ZnCr$_2$O(PO$_4$)$_2$ [Pnma] by r²SCAN+U => net magnetic moment 0.43 μB/atom
C$_{12}$H$_{13}$ClN$_2$O$_3$ [P2$_1$] by r²SCAN + SOC => valence spin splitting 0.00 meV, conduction spin splitting 0.00 meV
Nb$_3$VC$_2$As$_2$ [P3m1] by DFT-r2SCAN => interband ε2 (0.5 eV) 27, interband ε2 (0.75 eV) 40, interband ε2 (1 eV) 44, interband ε2 (1.25 eV) 33, interband ε2 (1.5 eV) 27, interband ε2 (2 eV) 23
ordered Mg$_{0.5}$Zn$_{0.5}$Au [P6$_3$/mmc] by DFT-r2SCAN => reflectance (450 nm) 64 %, reflectance (550 nm) 62 %, reflectance (633 nm) 68 %, reflectance (650 nm) 75 %